Computed values

According to r²SCAN+rVV10, a substrate-free ZrO₂ film with a thickness of 5 cation layers, cut parallel to the (111) plane of the polar Pca21 crystal (polarization along c, NH₃ adsorbed on both sides, 1 per side per 46 Å² surface cell) (remark: not checked against measurements) has a mean bond length of NH3 bound to 1 cation (at the polarization's negative face) of 2.33 Å, a mean Bader charge of NH3 bound to 1 cation (at the polarization's negative face) of 0.08 e, a mean bond length of O bound to 2 cations (at the polarization's negative face) of 2.02 Å, a mean Bader charge of O bound to 2 cations (at the polarization's negative face) of -1.28 e, a mean bond length of O bound to 3 cations (at the polarization's negative face) of 2.15 Å and a mean Bader charge of O bound to 3 cations (at the polarization's negative face) of -1.34 e.
At the r²SCAN+rVV10 level, a substrate-free HfO₂ film with a thickness of 5 cation layers, cut parallel to the (111) plane of the polar Pca21 crystal (polarization along c, NH₃ adsorbed on both sides, 1 per side per 45 Å² surface cell) (remark: not checked against measurements) shows a mean bond length of NH3 bound to 1 cation (at the polarization's negative face) of 2.29 Å, a mean Bader charge of NH3 bound to 1 cation (at the polarization's negative face) of 0.09 e, a mean bond length of O bound to 2 cations (at the polarization's negative face) of 2.00 Å, a mean Bader charge of O bound to 2 cations (at the polarization's negative face) of -1.27 e, a mean bond length of O bound to 3 cations (at the polarization's negative face) of 2.13 Å and a mean Bader charge of O bound to 3 cations (at the polarization's negative face) of -1.33 e.